DFT results

We ran r2SCAN on HSE06 geometries on a vacancy of Zn in wurtzite ZnO (P63mc) (charge +1, spin 3/2, about C3v symmetry, nucleus: Zn with 4 O at 1.94 to 2.01 Å, 2.01 Å from the atom with the most spin, mean of 3 alike) and found that its ⁶⁷Zn electric quadrupole coupling e²qQ/h is 12.4 MHz and its spin-up minus spin-down electron count in the atom's Voronoi cell is 0.018 electrons.